Calculated properties

According to r²SCAN, an O atom (bonded to 1 In, 1 Ga and 2 Zn; 2.88 Å from the defect) at an O vacancy holding one H (charge -1; as H on metal; the missing O was bonded to 2 In and 1 Ga; nearest metals In at 1.4 Å, In at 2.1 Å, Ga at 2.7 Å, Ga at 3.2 Å and Zn at 3.2 Å) in low-density a-InGaZnO4 model with ρ = 5.53 g·cm⁻³ (remark: such values missed their lab check; a learned potential made the glass; it may ionize in a larger cell; metals trap two of the electrons, and in HSE06 such forms are almost never as stable as charge +1) has a quadrupole coupling C_Q of ¹⁷O of -2.12 MHz and a field-gradient asymmetry η of 0.78.